First-principles data

Formula	Symmetry	System	Theory	Remark	Total magnetic moment per atom [Bohr magnetons per atom]
BaVRuO6	P312	-	r2SCAN	not the ground state	0.3
MnCoSn4	I422	(100) surface plane, 12.9 Å thick film	HSE06	-	0.8
GdTlSe2	R-3m	(11-20) surface plane, 6.2 Å thick film	r2SCAN	-	1.8
Ir2CoAl	P3m1	(11-20) surface plane, 8.1 Å thick film	LDA	-	0.2
Ni2SnO4	Fd-3m	-	PBEsol+U	-	0.6
CoIn2	Fddd	(010) surface, 7.0 Å film	PBEsol	-	0.3
SrCoTeO5	C2/c	(010) surface plane, 9.4 Å thick film	PBEsol	-	0.4
FeCu2Co2Pt4	Cm	-	r2SCAN	-	0.9
NbFeCoGa	F-43m	-	MS2	-	0.2
IrCoCuAl	-	(110) film, about 8 Å thick	HSE06	-	0.5
RuNi5Cu2	Immm	-	PBEsol	-	0.2
Co4Ni	Immm	(010) surface plane, 7.0 Å thick film	PBEsol	-	1.5